Computed values

* vacant O site near the interface of orthorhombic-phase Hf₀.₅Zr₀.₅O₂(100) on amorphous SiO₂, 1.9 angstroms inside the SiO₂ (amorphous) from interface 1: TASK (remark: one site in one model; the defect moves or rebonds away from this site; a nearby site is lower; a lower state of another sort isn't counted; the same calculation in HSE06 missed its lab check) thermodynamic transition level (+2/0) with respect to the valence band maximum of orthorhombic Hf₀.₅Zr₀.₅O₂ 2.00 eV
* interstitial O near the interface of orthorhombic Hf0.5Zr0.5O2(100) on amorphous Al2O3, 4.4 Å into the amorphous Al2O3 from interface 1, bonded to 3 Al at charge 0, bonded to 3 Al at charge -2: r2SCAN (remark: one site in one model; a metastable level in HSE06; not converged with the cell's size; a charge may be bound only by the small cell; its depth differs with its charge; the same calculation in HSE06 missed its lab check) thermodynamic transition level (-1/-2) with respect to the valence band maximum of orthorhombic Hf₀.₅Zr₀.₅O₂ 1.54 eV